Computed values

Q: What does r²SCAN+SOC give for Pb substituting for Sn (site 1 of 3) in Ba2Ir3AgSn4 (C222) (1 in 12)?
A: The mean density of states in a window of roughly ±0.4 eV centred on EF is 0.655 states/eV per atom.

Task: estimate the r²SCAN result for a neutral Ni vacancy in SrNiO3 (Pm-3m) (40-atom cell) (remark: doubtful: the cells may be in different spin or electronic states, so their differences needn't come from the stated change).
Answer: mean density of states in a window of roughly ±0.4 eV centred on EF 0.803 states/eV per atom, total spin moment per cell 6.565 μ_B and largest atomic spin magnetic moment 0.707 μ_B

Task: estimate the r²SCAN result for Cd substituting for In (4-fold site) in Sr2Pd2In3 (C2/m) (1 in 12).
Answer: mean density of states in a window of roughly ±0.4 eV centred on EF 0.480 states/eV per atom

Task: estimate the GGA-PBEsol result for the neutral point defect V_P (site 1 of 6) in ordered Ta0.125Nb0.875As0.25P0.75 (Cm) (32-atom host supercell).
Answer: mean density of states in a window of roughly ±0.4 eV centred on EF 0.369 states/eV per atom

Task: estimate the r²SCAN+SOC result for the point defect Mo_Pd in Cu3Au-type PdCu3 (Mo doping level: 12.5%).
Answer: mean density of states in a window of roughly ±0.4 eV centred on EF 0.472 states/eV per atom

Q: What does GGA-PBEsol give for Cs3KNiO4 (Cm)?
A: The mean density of states in a window of roughly ±0.4 eV centred on EF is 0.642 states/eV per atom, the spin polarization near EF is -80.55 %, the largest atomic spin magnetic moment is 0.855 μ_B and the ΔE_mix vs. C2/m Cs4NiO4 and C2/m K4NiO4 is 6.554 meV/atom.

Task: estimate the GGA-PBEsol result for the point defect In_Cr in Z-phase NbCrN (1-in-8 replacement).
Answer: mean density of states in a window of roughly ±0.4 eV centred on EF 0.474 states/eV per atom

Q: What does HSE give for the neutral point defect Sc_Ga (site 1 of 3) in Sc6InGa5 (Immm) (24-atom host supercell)?
A: The mean density of states in a window of roughly ±0.4 eV centred on EF is 0.567 states/eV per atom.

Task: estimate the GGA-PBEsol result for the point defect Ca_Ta in 211 MAX phase Ta2AlC (1-in-16 replacement).
Answer: mean density of states in a window of roughly ±0.4 eV centred on EF 0.304 states/eV per atom

Task: estimate the r²SCAN+SOC result for La6IrP2Se3 (P-1).
Answer: mean density of states in a window of roughly ±0.4 eV centred on EF 0.522 states/eV per atom

Q: What does GGA-PBEsol give for the point defect Pb_Ag in BeAg2SnTe4 (I-42m) (1-in-8 replacement) (remark: doubtful: the average over energy may be far from the value at the Fermi level itself, and can even change the other way)?
A: The mean density of states in a window of roughly ±0.4 eV centred on EF is 0.321 states/eV per atom.

Q: What does GGA-PBEsol give for PdCuSn4 (Fmmm)?
A: The mean density of states in a window of roughly ±0.4 eV centred on EF is 0.419 states/eV per atom.

Task: estimate the r²SCAN result for In2GaAs2Sb (P-3m1).
Answer: mean density of states in a window of roughly ±0.4 eV centred on EF 0.439 states/eV per atom

Q: What does AM05 give for ZnCdW2Se8 (P2)?
A: The mean density of states in a window of roughly ±0.4 eV centred on EF is 0.412 states/eV per atom.

Task: estimate the HSE result for W2MoN3 (C2).
Answer: mean density of states in a window of roughly ±0.4 eV centred on EF 0.453 states/eV per atom

Task: estimate the r²SCAN+rVV10 result for the point defect Ru_Fe in Fe2Si3 (P-3m1) (1-in-18 replacement).
Answer: mean density of states in a window of roughly ±0.4 eV centred on EF 0.576 states/eV per atom

Q: What does HSE03 give for the point defect Rh_Ir (site 1 of 3) in MgSc6Ir5 (C2/m) (1-in-10 replacement)?
A: The mean density of states in a window of roughly ±0.4 eV centred on EF is 0.297 states/eV per atom.

Task: estimate the r²SCAN+D3(BJ)-ATM result for SrMo15 (Cmmm) (middle pair).
Answer: mean density of states in a window of roughly ±0.4 eV centred on EF 0.639 states/eV per atom

Q: What does AM05 give for TiMnFeAl (F-43m)?
A: The mean density of states in a window of roughly ±0.4 eV centred on EF is 0.981 states/eV per atom, the spin polarization near EF is -64.76 % and the largest atomic spin magnetic moment is 1.808 μ_B.

Q: What does LDA give for the neutral point defect V_Pt (site 3 of 4) in Ca2Pt7CuP3 (I-4m2) (26-atom host supercell)?
A: The mean density of states in a window of roughly ±0.4 eV centred on EF is 0.424 states/eV per atom.

Task: estimate the LDA result for the point defect Cl_S (site 2 of 4) in VSn2NbS8 (P2/m) (1-in-16 replacement).
Answer: mean density of states in a window of roughly ±0.4 eV centred on EF 0.363 states/eV per atom, spin polarization near EF 38.02 %, total spin moment per cell 4.256 μ_B and largest atomic spin magnetic moment 1.572 μ_B

Q: What does r²SCAN give for the point defect Bi_S (next to 3 Cr and 1 Ni) in Cr4NiGaS8 (I-4m2) (1-in-16 replacement) (remark: doubtful)?
A: The mean density of states in a window of roughly ±0.4 eV centred on EF is 0.303 states/eV per atom, the spin polarization near EF is 39.12 %, the total spin moment per cell is 21.55 μ_B and the largest atomic spin magnetic moment is 3.029 μ_B.

Task: estimate the HSE result for the point defect Ga_Si (site 1 of 2) in Hf2MoPtSi2 (Pmc21) (1-in-8 replacement).
Answer: mean density of states in a window of roughly ±0.4 eV centred on EF 0.448 states/eV per atom

Task: estimate the GGA-PBEsol result for Co substituting for Ru in Nb6RuAu (Pm-3) (1 in 4).
Answer: mean density of states in a window of roughly ±0.4 eV centred on EF 0.895 states/eV per atom